DFT results

| Compound | Symmetry | System | Theory | Result |
|---|---|---|---|---|
| Ta$_6$W$_5$Ru | Immm, No. 71 | (001) surface plane, film 13.6 angstroms in thickness | r2SCAN meta-GGA | density of states within about 0.2 eV of the Fermi level 0.651 states/eV per atom |
| dicesium pentafluoroaluminate | P4/mmm, No. 123 | silicon-for-aluminum substitution (SiAl), on 1 of 4 sublattice sites | DFT (PBEsol) | calculated widest gap near the Fermi level 5.614 eV; calculated gap between filled and empty levels 0.000 eV |
| Rh$_5$Ga$_2$Ge | Pbam, No. 55 | neutral gallium on the rhodium site (GaRh) (next to 4 Ga, 1 Ge and 8 Rh), calculated in a cell of 32 atoms | r2SCAN+rVV10 | density of states within about 0.4 eV of the Fermi level 0.477 states/eV per atom |
| ScAlGe | P4/nmm | - | revTPSS | density of states within about 0.4 eV of the Fermi level 0.497 states/eV per atom |